Pd2Ca7Sr [Fm-3m, #225] | a learned potential, on slabs that it relaxed and DFT didn't | ⟨γ⟩_Wulff (MLIP-relaxed slabs, not DFT-relaxed) 0.59 J/m^2 | percentage area of the dominant form in the equilibrium habit, from slabs optimised with a machine-learned interatomic potential and not DFT 50 % | equilibrium morphology flatness from MLFF-optimised slabs without DFT re-optimisation 1 | equilibrium morphology elongation (slabs optimised with an ML potential, not with DFT) 1 | sphericity of the equilibrium crystal shape from slabs relaxed with a machine-learning potential rather than DFT 0.95
Ca2Ge2Bi [P4/mbm, #127] | isotropic Eliashberg theory in PBEsol | superconducting transition temperature from isotropic Eliashberg theory 0.0 K
SnRh2Lu [Fm-3m, #225] | r²SCAN | volume per atom 17 Å^3/atom
Zn3PIBr2 [Pm, #6] | r²SCAN+rVV10 | enthalpy of formation -0.7 eV/atom
K2NiAs2 [Cmcm] | r²SCAN+rVV10 | minimum optical vibrational frequency 57 1/cm | highest Γ-point phonon frequency including LO–TO splitting 337 1/cm
LaCuSe2 [P21/c] | r²SCAN | volumetric mass density 6.40 g/cm3 | energy relative to the most stable decomposition products -17 meV per atom | cohesive energy 4.76 eV/atom; vs measured: density 6.65 g/cm³ (monoclinic, X-ray)
Heusler Cu2TiIn [Fm-3m] | r²SCAN | resistivity ρ at 300 K 18 μΩ·cm
IrRh3Ba2 [R-3m, #166] | r²SCAN | computed E_gap 0.0 eV
MgCsAs [P4/nmm, #129] | r²SCAN+rVV10 | volumetric mass density 4.25 g/cm3 | cohesive energy 2.74 eV/atom
VFeTlS4 [I222, #23] | GGA-PBEsol | magnetic moment per atom 0.0 μ_B/atom
PdMgCa [Pnma, #62] | r²SCAN | average C_abs/V of a small sphere in water (λ = 700–1350 nm) 4.6 μm² per μm³ | average C_abs/V of a small sphere in water (λ = 400–700 nm) 31.5 μm² per μm³
Sc2GeB2 [P-6m2, #187] | isotropic Eliashberg theory in PBEsol | superconducting transition temperature from isotropic Eliashberg theory 4.1 K
copper(I) sulfide (Cu2S) [P4212, #90] | r²SCAN+D4 | enthalpy of formation -0.2 eV/atom; vs measured: Cu2S (chalcocite, P21/c): formation enthalpy -79.5 kJ/mol, or -0.275 eV/atom (298.15 K)
CaTe3 [P4/mmm] | r²SCAN+rVV10, from the optical spectrum | Drude plasma frequency 7.64 eV
PdCsCl3 [Ibam, #72] | r²SCAN | volume per atom 32 Å^3/atom
ZnK2GeS4 [I-4, #82] | r²SCAN | ion-clamped dielectric constant (r²SCAN) 4.32
PbRhZr [P-62m, #189] | r²SCAN+rVV10 | max. plasma freq. 4.39 eV | plasma frequency anisotropy ω_p,max/ω_p,mid 4.6
BaZn2P2 [I4/mmm] | HSE | computed min. direct gap 0.98 eV | volumetric mass density 5.11 g/cm3 | energy relative to the most stable decomposition products 23 meV per atom
Cu2Ba [P6/mmm, #191] | r²SCAN with the coupling to phonons | r2SCAN Sommerfeld coefficient 3.61 mJ/(mol K²)
Ba10Te8I9Cl3 [P4] | r²SCAN+rVV10 | volumetric mass density 5.27 g/cm3 | energy relative to the most stable decomposition products 63 meV per atom | cohesive energy 3.91 eV/atom
lithium hexahydridoplatinate(IV) (Li2PtH6) [Fm-3m, #225] | r²SCAN | m_h* along the heaviest direction 0.69 m_e | m*_DOS,h 4.66 m_e | vertical energy spacing from the valence band edge to the next band below 0.93 eV | closest approach in energy of the top valence band to the next lower band around the VBM 0.27 eV | N_v*K* (holes) 17.6
PtSr2Br2 [R-3m, #166] | r²SCAN with independent particles and rev-vdW-DF2's gap, where absorption reaches 1 per μm | threshold energy hν for an absorption coefficient of 1 per micron 1.83 eV
calcium hexafluorotitanate (CaTiF6) [R-3, #148] | r²SCAN+rVV10 | magnetic moment per atom 0.0 μ_B/atom
In3Ni2 [P-3m1, #164] | PBEsol with the coupling to phonons | electronic specific heat coefficient γ 4.55 mJ/(mol K²)
ZrCo2B2 [I4/mmm] | GGA-PBEsol | e-ph-limited resistivity at 300 K, minimised over current direction 4.88 μΩ·cm | resistivity anisotropy ρ_max/ρ_min 2.38 | resistivity of a square wire of width 8 nm at 300 K 10.8 μΩ·cm
Al2Ga2Na [P4/nmm, #129] | r²SCAN | enthalpy of formation -0.1 eV/atom
TlNi2Se3 [R-3m] | r²SCAN+rVV10 | volumetric mass density 7.41 g/cm3 | energy relative to the most stable decomposition products 9 meV per atom | cohesive energy 3.78 eV/atom
SnZr3H [Pm-3m, #221] | GGA-PBE | magnetic moment per atom 0.0 μ_B/atom
Bi3Cd2HgBa2 [Cmcm, #63] | r²SCAN+rVV10, from the Fermi surface | average plasma frequency 3.16 eV
Ba6Na23B30 [P4mm, #99] | r²SCAN | enthalpy of formation -0.3 eV/atom
ScGaO3 [P63/mmc] | r²SCAN (remark: without LO-TO splitting) | highest optical phonon frequency at Γ 692 1/cm
Cu3Se2S [Amm2] | r²SCAN | enthalpy of formation -0.2 eV/atom